Calculated properties

Ag1 I3 In2 (#62) by r2SCAN -> net magnetic moment μ 0.00 μB per atom
Ga4 Mg7 Sm3 (#12) by r2SCAN (remark: 4f moments left out) -> net magnetic moment μ 0.00 μB per atom